Calculated properties

Q: What does PBEsol ΔSCF on r2SCAN+rVV10 geometries give for an N atom (in C2H9N2Si; bonded to 2 H and N; accepting an H bond from O, donating an H bond to O) of the adsorbed product of the step O-SiMe2(NMe2)* + N2H4 → O-SiMe2(NHNH2)* + HNMe2 (earlier: SiMe2(NMe2)2 binds at O-H and loses NMe2 as HNMe2) on α-cristobalite SiO2(101) with 4.9 single silanols per nm² (coverage 0.61 per nm²) (remark: its lab check passed, but had no case like this; the product may have lower forms)?
A: The N 1s BE (vs. E<sub>vac</sub> of the adsorbate-free surface, one-point calibration to experiment) is 405.98 eV.

Task: estimate the PBEsol ΔSCF on r2SCAN+rVV10 geometries result for an N atom (bonded to 2 C and Sn; one of 2 alike) of intact adsorbed Sn(NMe2)4 on 0.25 ML O(hcp)/Ru(0001)-(2×2) (coverage 0.99 per nm²) (remark: its lab check passed, but had no case like this; at best metastable, as a reacted form is lower; a bond of the surface opens).
Answer: N 1s core-electron binding energy (CEBE) from E<sub>F</sub> on a scale anchored to one measured line 397.30 eV

Task: estimate the r2SCAN ΔSCF on r2SCAN+rVV10 geometries result for an N atom (in C11H22HfN3; bonded to 2 C and Hf; one of 2 alike) of reacted HfCp(NMe2)3 (split into C11H22HfN3 (on Al and Ru) and H (on Ru)) on bare RuAl (110) substrate (coverage 1.00 per nm²) (remark: its lab check passed, but had no case like this; other products may be lower; the hole is probably overscreened in this small cell).
Answer: N 1s core-electron binding energy (CEBE) from E<sub>F</sub> on a scale anchored to one measured line 397.82 eV

Q: What does HSE06 ΔSCF on r2SCAN+rVV10 geometries give for an N atom (bonded to H and 2 C) of gaseous pyrrole (isolated molecule)?
A: The N 1s ionization potential (IP, relative to vacuum, aligned to one experimental line) is 406.18 eV and the ΔE<sub>B</sub>(N 1s) relative to N bound to 3 H in NH<sub>3</sub>(g) is 0.66 eV.

Task: estimate the r2SCAN ΔSCF on r2SCAN+rVV10 geometries result for a surface N atom (bonded to H and Si, and to Ta of the adsorbate; donating an H bond to N; 0.1 Å above the adsorbate-free surface's top heavy atom) beside the adsorbed product of the step N-Ta(NMe2)4* + NH3 → N-Ta(NH2)(NMe2)3* + HNMe2 (earlier: Ta(NMe2)5 binds at N-H and loses NMe2 as HNMe2) on (0001)-oriented β-Si<sub>3</sub>N<sub>4</sub> with surface concentrations of 6.0 × 10¹⁴ NH<sub>2</sub>/cm² and 6.0 × 10¹⁴ NH/cm² (coverage 0.67 per nm²) (remark: its lab check passed, but had no case like this; the product may have lower forms).
Answer: N 1s BE (vs. E<sub>vac</sub> of the adsorbate-free surface, one-point calibration to experiment) 400.98 eV, N 1s core-level shift with respect to the substrate line 0.56 eV, ΔBE_initial(N 1s) vs. substrate peak 0.66 eV and final-state (screening) contribution to the N 1s binding energy shift from the substrate line -0.10 eV

Q: What does r2SCAN ΔSCF on r2SCAN+rVV10 geometries give for an N atom (bonded to 3 H, and to Mo of the surface) of intact adsorbed NH3 on Mo(110)-(2×1) with 0.5 ML of O in threefold hollow sites (coverage 0.89 per nm²)?
A: The N 1s core-electron binding energy (CEBE) from E<sub>F</sub> on a scale anchored to one measured line is 400.30 eV.

Task: estimate the r2SCAN ΔSCF on r2SCAN+rVV10 geometries result for an N atom (in C10H31N5Ta; bonded to H, 2 C and Ta; donating an H bond to O) of reacted Ta(NMe2)5 (turned into C10H31N5Ta (with H from the slab, on O)) on amorphous Al2O3 with 7.2 OH per nm² (coverage 0.45 per nm²) (remark: its lab check passed, but had no case like this; one small patch, and a learned potential made the glass; the surface is metastable, as it has a lower form; other products may be lower).
Answer: N 1s BE (vs. E<sub>vac</sub> of the adsorbate-free surface, one-point calibration to experiment) 404.52 eV

Q: What does r2SCAN ΔSCF on r2SCAN+rVV10 geometries give for an N atom (bonded to 2 H and N; accepting an H bond from O, donating an H bond to O) of intact adsorbed N2H4 on hydroxylated monoclinic HfO<sub>2</sub>(-111) surface (2.3 terminal OH/nm², 2.3 bridging OH/nm²) (coverage 0.76 per nm²) (remark: its lab check passed, but had no case like this)?
A: The N 1s BE (vs. E<sub>vac</sub> of the adsorbate-free surface, one-point calibration to experiment) is 405.61 eV.

Task: estimate the HSE06 ΔSCF on r2SCAN+rVV10 geometries result for an N atom (in C11H24N3Zr; bonded to 2 C and Zr) of reacted ZrCp(NMe2)3 (turned into C11H24N3Zr (with H from the slab, on Ga and O)) on amorphous InGaZnO4 with 6.9 OH per nm² (coverage 0.86 per nm²) (remark: its lab check passed, but had no case like this; one small patch, and a learned potential made the glass; the surface is metastable, as it has a lower form; other products may be lower).
Answer: N 1s BE (vs. E<sub>vac</sub> of the adsorbate-free surface, one-point calibration to experiment) 403.44 eV

Q: What does RPBE ΔSCF on r2SCAN+rVV10 geometries give for a surface N atom (bonded to 5 Ti, and to Zr of the adsorbate; 0.1 Å above the adsorbate-free surface's top heavy atom) beside intact adsorbed ZrCl4 on bare TiN (100) substrate (coverage 0.86 per nm²) (remark: its lab check passed, but had no case like this)?
A: The N 1s core-electron binding energy (CEBE) from E<sub>F</sub> on a scale anchored to one measured line is 397.65 eV and the N 1s core-level shift with respect to the substrate line is 0.43 eV.

Q: What does r2SCAN ΔSCF on r2SCAN+rVV10 geometries give for a surface N atom (bonded to H and Al, and to C of the adsorbate; accepting 2 H bonds from N, donating an H bond to N; level with the adsorbate-free surface's top heavy atom) beside reacted CF2 (turned into CHF2 (with H from the slab, on N)) on AlN(0001) with NH<sub>2</sub> (θ = 3/4) and NH<sub>3</sub> (θ = 1/4) coadsorbed on separate top-layer Al atoms (coverage 1.00 per nm²) (remark: its lab check passed, but had no case like this; the slab has an unscreened polarization field; the slab's own field lowers the top's lines by roughly 0.55 eV against the substrate's; other products may be lower)?
A: The N 1s BE (vs. E<sub>vac</sub> of the adsorbate-free surface, one-point calibration to experiment) is 402.11 eV, the N 1s core-level shift with respect to the substrate line is 1.40 eV and the ΔBE_initial(N 1s) vs. substrate peak is 0.47 eV.

Q: What does r2SCAN ΔSCF on r2SCAN+rVV10 geometries give for an N atom (bonded to 2 C and Sn, and to Ir of the surface; one of 2 alike) of intact adsorbed Sn(NMe2)4 on Ir(111) with a quarter monolayer of O adsorbed at fcc hollows in a (2×2) pattern (coverage 0.98 per nm²) (remark: its lab check passed, but had no case like this; partly dissociated, with a bond stretched by over 18%)?
A: The N 1s core-electron binding energy (CEBE) from E<sub>F</sub> on a scale anchored to one measured line is 397.54 eV.

Q: What does r2SCAN ΔSCF give for the mean line of the regular N atoms inside the electrode in a stack of MIM structure with a monoclinic HfO<sub>2</sub>(010) dielectric, TiN(001) electrodes and 7.5 × 10¹⁴ cm⁻² of excess O (remark: one small model of the interface)?
A: The BE(N 1s) from the Fermi level after calibration against a single measured line is 397.06 eV.

Task: estimate the HSE06 ΔSCF on r2SCAN+rVV10 geometries result for an N atom (bonded to H and 2 C, and to Si of the surface) of intact adsorbed HNEtMe on bare Si(100) p(2×2) surface with tilted dimers (coverage 0.85 per nm²).
Answer: N 1s BE (vs. E<sub>vac</sub> of the adsorbate-free surface, one-point calibration to experiment) 406.23 eV